At the r2SCAN-D4//ωB97X-D3(BJ) level, the gas-phase ion-pair formation e⁻ + FeCpH(CO) → FeCpH⁻ + CO⁺ + e⁻ (remark: not checked against measurements) shows a thermodynamic threshold (T = 0 K) of 14.59 eV. According to B2GP-PLYP-D3(BJ)//ωB97X-D3(BJ), the gas-phase ion-pair dissociation e⁻ + MoOBr3 → MoBr3⁺ + O⁻ + e⁻ (remark: not checked against measurements) has a thermodynamic threshold (T = 0 K) of 13.52 eV. According to ωB97M-V//ωB97X-D3(BJ), the gas-phase dissociative ionization e⁻ + SiH2Ph → SiH2 + Ph⁺ + 2 e⁻ (remark: not checked against measurements) has a thermodynamic threshold (T = 0 K) of 11.23 eV. At the B2GP-PLYP-D3(BJ)//ωB97X-D3(BJ) level, the gas-phase dissociative electron attachment e⁻ + Mo(NtBu)2Br2 → Mo(NtBu)Br2⁻ + NtBu (remark: not checked against measurements; the double hybrid and the other functionals disagree; a ground state's spin is unsure) shows a thermodynamic threshold (T = 0 K) of 3.69 eV. At the r2SCAN-D4//ωB97X-D3(BJ) level, electron-induced heterolysis of gas-phase Cu(C2H4) into the Cu anion and the C2H4 cation (remark: not checked against measurements) shows a thermodynamic threshold (T = 0 K) of 9.38 eV. According to PBE0-D3(BJ)//ωB97X-D3(BJ), the gas-phase ion-pair formation e⁻ + InH3(NHMe2) → InH3⁻ + HNMe2⁺ + e⁻ (remark: not checked against measurements) has a thermodynamic threshold (T = 0 K) of 8.34 eV. According to CCSD(T)//ωB97X-D3(BJ), the gas-phase dissociative electron attachment e⁻ + Et2S2 → CH3CH2SSCH2CH2⁻ (as loosely held pieces) + H (parent molecule: diethyl disulfide) (remark: not checked against measurements) has a thermodynamic threshold (T = 0 K) of 2.00 eV. According to ωB97M-V//ωB97X-D3(BJ), the gas-phase dissociative electron attachment e⁻ + Mo(iPrCp) → Mo + iPrCp⁻ (remark: not checked against measurements) has a thermodynamic threshold (T = 0 K) of 0.57 eV. According to B2GP-PLYP-D3(BJ)//ωB97X-D3(BJ), the gas-phase ion-pair formation e⁻ + In(MeCp)Me → InMe⁺ + MeCp⁻ + e⁻ (remark: not checked against measurements) has a thermodynamic threshold (T = 0 K) of 6.86 eV. At the r2SCAN-D4//ωB97X-D3(BJ) level, the appearance of F⁺ from gaseous ZrFCl3 under electron impact (co-products: ZrCl3 + 2 e⁻) (remark: not checked against measurements) shows a thermodynamic threshold (T = 0 K) of 24.05 eV. At the r2SCAN-D4//ωB97X-D3(BJ) level, electron-impact ion-pair formation from gas-phase MoCl2(CO)2 producing MoCl2(CO)⁻ and CO⁺ (remark: not checked against measurements) shows a thermodynamic threshold (T = 0 K) of 13.46 eV. At the CCSD(T)//ωB97X-D3(BJ) level, the gas-phase dissociative ionization e⁻ + MgH(NHMe) → MgH + NHMe⁺ (rearranged) + 2 e⁻ (remark: not checked against measurements) shows a thermodynamic threshold (T = 0 K) of 9.24 eV.